{"compound": "slab model of the orthorhombic Pca21 HfO2 (001) surface (free-standing, 4 cation layers)", "system": "polar axis c, with 2 H2O taken up on each face and 1 × (H⁺ taken off on the positive face and H⁺ added on the negative face) per 26 Å² cell", "method": "r²SCAN+rVV10", "remark": "not checked against measurements; sensitive to the arrangement of H", "vacuum-level shift on going from the negatively to the positively polarised face [eV]": 0.55}
{"compound": "β-Si3N4(0001) with a mixed termination of 6.0 OH nm⁻² and 6.0 NH nm⁻²", "system": "etch step (*N)2(*NH)SiF + HF(g) → (*N)(*NH)SiF2 + *NH (HF breaking the Si-N back bond (to *N)), 1.50 nm² cell", "method": "r²SCAN+rVV10", "remark": "this method missed its lab check on barriers; the saddle may be that of another motion; the surface is metastable, as it has a lower form", "E_act (adsorbed reactants → TS) [eV]": 1.19, "transition-state energy relative to the separated reactants [eV]": 0.65, "reverse barrier [eV]": 0.56}